Simulation summary

## rock-salt holmium monotelluride [Fm-3m, #225]
r²SCAN+rVV10 results
density: 8.60 g/cm³
states at Fermi level: 0.532 per eV per atom